Calculations on tetragonal PtPdGe in P4/nmm with PBEsol+DMFT yield a largest persistent d-electron local moment in the paramagnet of 0.000 μB, a largest equal-time local magnetic moment of any d shell of 0.723 μB and an effective mass enhancement of 1.008. Calculations on V substituting for Nb in Nb3Au in Pm-3n (4.17% V) with PBEsol+DMFT yield a largest persistent d-electron local moment in the paramagnet of 1.048 μB and a largest equal-time local magnetic moment of any d shell of 2.130 μB. With PBEsol+DMFT, we obtain for tetragonal Fe5B2Si in I4/mcm a largest persistent d-electron local moment in the paramagnet of 1.149 μB and a largest equal-time local magnetic moment of any d shell of 2.031 μB. With PBEsol+DMFT, we obtain for a two-dimensional crystal of trigonal WMo2O8 in P-3m1 (1 monolayer) a largest persistent d-electron local moment in the paramagnet of 0.109 μB, a largest equal-time local magnetic moment of any d shell of 1.598 μB and an effective mass enhancement of 1.067. Calculations on cubic NaCrF6 in Fm-3m with PBEsol+DMFT yield a largest persistent d-electron local moment in the paramagnet of 0.983 μB and a largest equal-time local magnetic moment of any d shell of 1.651 μB. With PBEsol+DMFT, we obtain for a (0001)-oriented rhombohedral MnFe2Ni2 surface in R-3m (8.0 Å thick layer) a largest persistent d-electron local moment in the paramagnet of 3.545 μB and a largest equal-time local magnetic moment of any d shell of 3.701 μB. Calculations on a Pb-for-Fe substitution in L12 FePd3 (1/8 substitution) with PBEsol+DMFT yield a largest persistent d-electron local moment in the paramagnet of 3.024 μB and a largest equal-time local magnetic moment of any d shell of 3.134 μB. Calculations on a (100) film of PdNi4 (about 7 Å thick ({211} on the underlying cubic axes)) with PBEsol+DMFT yield a largest persistent d-electron local moment in the paramagnet of 0.790 μB, a largest equal-time local magnetic moment of any d shell of 1.044 μB and an effective mass enhancement of 3.311. Calculations on a N-for-S substitution (site 2 of 6) in trigonal NbW3S6Te2 in P3m1 (1/18 substitution) with PBEsol+DMFT yield a largest persistent d-electron local moment in the paramagnet of 0.219 μB and a largest equal-time local magnetic moment of any d shell of 1.692 μB. With PBEsol+DMFT, we obtain for a (11-20)-oriented trigonal BaCo2F6 surface in P-31m (5.3 Å thick layer) a largest persistent d-electron local moment in the paramagnet of 2.933 μB and a largest equal-time local magnetic moment of any d shell of 2.945 μB. Calculations on triclinic TiRhPtPd in P-1 with PBEsol+DMFT yield a largest persistent d-electron local moment in the paramagnet of 0.118 μB, a largest equal-time local magnetic moment of any d shell of 1.569 μB and an effective mass enhancement of 1.128. Calculations on tetragonal CoPt5 in P4/mmm with PBEsol+DMFT yield a largest persistent d-electron local moment in the paramagnet of 1.361 μB, a largest equal-time local magnetic moment of any d shell of 1.803 μB and an effective mass enhancement of 1.952. Calculations on a Fe-for-Co substitution in cubic Rh7Co in Fm-3m (1/4 substitution) with PBEsol+DMFT (remark: not the ground state) yield a largest persistent d-electron local moment in the paramagnet of 2.689 μB and a largest equal-time local magnetic moment of any d shell of 2.926 μB. With PBEsol+DMFT, we obtain for monoclinic ZnVF5 in C2/c a largest persistent d-electron local moment in the paramagnet of 1.966 μB and a largest equal-time local magnetic moment of any d shell of 2.083 μB. With PBEsol+DMFT, we obtain for a Fe-for-Cu substitution in lautite (CuAsS) (1/8 substitution) a largest persistent d-electron local moment in the paramagnet of 2.687 μB and a largest equal-time local magnetic moment of any d shell of 2.806 μB. Calculations on a Mn-for-Sc substitution in cubic LaScAl2 in Fm-3m (1/8 substitution) with PBEsol+DMFT yield a largest persistent d-electron local moment in the paramagnet of 3.878 μB and a largest equal-time local magnetic moment of any d shell of 3.961 μB. With PBEsol+DMFT, we obtain for orthorhombic Sc2Mn2PbSi in Imma a largest persistent d-electron local moment in the paramagnet of 3.414 μB and a largest equal-time local magnetic moment of any d shell of 3.592 μB. Calculations on a Mn-for-Mo substitution in orthorhombic Zr3MoSi2 in Pmc2_1 (1/4 substitution) with PBEsol+DMFT yield a largest persistent d-electron local moment in the paramagnet of 2.289 μB and a largest equal-time local magnetic moment of any d shell of 2.937 μB. Calculations on a neutral missing Co atom (next to 12 Co) in cubic TaCo7 in Fm-3m (32-site supercell) with PBEsol+DMFT yield a largest persistent d-electron local moment in the paramagnet of 0.801 μB and a largest equal-time local magnetic moment of any d shell of 1.662 μB. Calculations on stannite-type CuMn2InSe4 in I-42m with PBEsol+DMFT yield a largest persistent d-electron local moment in the paramagnet of 4.791 μB and a largest equal-time local magnetic moment of any d shell of 4.813 μB. Calculations on a Pt-for-Ni substitution (site 2 of 5) in trigonal Co3Ni5Cu2 in P3m1 (20% Pt doping) with PBEsol+DMFT yield a largest persistent d-electron local moment in the paramagnet of 1.216 μB and a largest equal-time local magnetic moment of any d shell of 1.751 μB. Calculations on a (0001)-oriented hexagonal MgNi3 surface in P6_3/mmc (4.1 Å thick layer) with PBEsol+DMFT yield a largest persistent d-electron local moment in the paramagnet of 0.367 μB, a largest equal-time local magnetic moment of any d shell of 0.985 μB and an effective mass enhancement of 2.631. Calculations on a (101)-oriented tetragonal Sr2YCu3O6 surface in P4/mmm (3.6 Å thick layer) with PBEsol+DMFT (remark: doubtful: the result may have an error that comes from the set-up or the analysis) yield a largest persistent d-electron local moment in the paramagnet of 0.001 μB, a largest equal-time local magnetic moment of any d shell of 0.236 μB and an effective mass enhancement of 1.000. With PBEsol+DMFT, we obtain for a (001)-oriented tetragonal Mg4VO5 surface in I4/m (8.5 Å thick layer) (remark: not the ground state) a largest persistent d-electron local moment in the paramagnet of 2.940 μB and a largest equal-time local magnetic moment of any d shell of 3.000 μB. Calculations on a (11-20)-oriented trigonal CoAg surface in P3m1 (4.0 Å thick layer) with PBEsol+DMFT yield a largest persistent d-electron local moment in the paramagnet of 1.680 μB, a largest equal-time local magnetic moment of any d shell of 1.892 μB and an effective mass enhancement of 6.597. Calculations on a Co-for-Mg substitution (6-fold site) in orthorhombic dimagnesium silicate (Mg2SiO4) in Cmc2_1 (8.33% Co doping) with PBEsol+DMFT yield a largest persistent d-electron local moment in the paramagnet of 2.857 μB and a largest equal-time local magnetic moment of any d shell of 2.883 μB. With PBEsol+DMFT, we obtain for a slab model of the (110) surface of Ti5In4 (thickness ≈ 7 Å, Sn substituted for the outermost In) a largest persistent d-electron local moment in the paramagnet of 0.378 μB, a largest equal-time local magnetic moment of any d shell of 1.726 μB and an effective mass enhancement of 1.296. With PBEsol+DMFT, we obtain for a (100)-oriented tetragonal CaRuIrSi2 surface in I-4m2 (4.1 Å thick layer) a largest persistent d-electron local moment in the paramagnet of 0.153 μB, a largest equal-time local magnetic moment of any d shell of 1.427 μB and an effective mass enhancement of 1.110. With PBEsol+DMFT, we obtain for monoclinic PdNi2AuIn6 in Pm a largest persistent d-electron local moment in the paramagnet of 0.041 μB, a largest equal-time local magnetic moment of any d shell of 0.952 μB and an effective mass enhancement of 1.129. Calculations on a Cl-for-Se substitution (next to 3 Cr and 1 Cu) in tetragonal SnCuCr4Se8 in I-4m2 (1/16 substitution) with PBEsol+DMFT yield a largest persistent d-electron local moment in the paramagnet of 3.539 μB and a largest equal-time local magnetic moment of any d shell of 3.727 μB. Calculations on an Au-for-Fe substitution (next to 4 Fe and 4 Ga) in D03 Fe3Ga in Fm-3m (1/24 substitution) with PBEsol+DMFT yield a largest persistent d-electron local moment in the paramagnet of 2.396 μB and a largest equal-time local magnetic moment of any d shell of 2.658 μB. With PBEsol+DMFT, we obtain for tetragonal Rb3MnH5 in I4/mcm (remark: not the ground state) a largest persistent d-electron local moment in the paramagnet of 4.699 μB and a largest equal-time local magnetic moment of any d shell of 4.733 μB.